Computed values

In₂Sb₂S₃Te₃ in P2/m; HSE06+D3(BJ); computed bandgap energy 0.00 eV
BaNiTe₂O₈ in R-3, spins 120° spiral; DFT-HSE06; computed bandgap energy 2.47 eV
BiTe in P6₃/mmc; rSCAN; computed bandgap energy 0.00 eV
InGaSTe in Ima2; DFT-HSE06; computed bandgap energy 0.86 eV